| formula | space group | system | theory | remark | result |
|---|---|---|---|---|---|
| Ge11Si | Pm | neutral Si vacancy, 48-atom cell, Si-rich | r²SCAN | doubtful | formation energy 2.85 eV |
| Na2TiNi2S4 | C2/m | (010) surface, 7.0 Å film | optB88-vdW | - | work function φ 4.47 eV |
| MgS2C2O6F6 | R-3 | - | LAK | doubtful: it includes the strain energy of another functional's geometry | formation enthalpy -1.80 eV atom⁻¹ |
| Mn$_{12}$Ti | C2/m | neutral Mn vacancy ($\mathrm{V_{Mn}}$) (14-fold site), 26 atoms/cell | LDA | - | mean density of states in a window of roughly ±0.4 eV centred on E$_F$ 1.368 states/eV per atom; spin polarization near the Fermi level -0.27 %; total magnetic moment per cell 0.846 μB; largest local magnetic moment (spin contribution) 1.513 μB |